Simulation summary

Calculations on a Zn-on-C substitution (Zn(C)) in 3C-SiC (F-43m) with DD-RSH-CAM yield a shortest Zn–C separation, defect charge +4 of 2.14 Å, a distance of the Zn atom from the lattice site, charge +4 of 1.30 Å, a shortest Zn–Si separation, defect charge +2 of 2.22 Å, a distance of the Zn atom from the lattice site, charge +2 of 0.16 Å, a shortest Zn–Si separation, defect charge +1 of 2.22 Å and a distance of the Zn atom from the lattice site, charge +1 of 0.01 Å.